Calculated properties

Q: What does r2SCAN give for KRb3Pt2H4 (space group P-4m2) (-1.6% uniaxial strain along [100])?
A: The E_strain is 0.592 meV/atom and the uniaxial normal stress (compression negative) is -0.455 GPa.

Q: What does r2SCAN give for monoclinic Ag3NiPd (space group P2/m, no. 10) (pressurized to 16 GPa) (remark: doubtful)?
A: The mean atomic volume is 14 A^3/atom.